Calculated properties

crystal; space group; theory; lowest ω_opt(Γ) (< 0 if imaginary) [cm^-1]
V8CrMn; #12; MACE-MPA-0 (machine-learned potential); 154.8
Ca2AlNbO6; C2/m; SevenNet-0 (machine-learned potential); 70.83
Ta2Ga3; #2; PET-MAD-S 1.6 (machine-learned potential); 28.28
In5Te6; #12; DFT-PBEsol; 42.84